DFT results

When the (Ca_Ga + Vac_N) complex in GaN (charge +1, spin 1/2, about Cs symmetry, nucleus: Ga with 4 N at 1.93 to 1.99 Å, 3.04 Å from the atom with the most spin, mean of 2 alike) is calculated with r²SCAN on HSE06 geometries, the nuclear quadrupole coupling constant (NQCC) of gallium-69 is 12.9 MHz and the net spin within the atom's Voronoi cell is 0.005 electrons.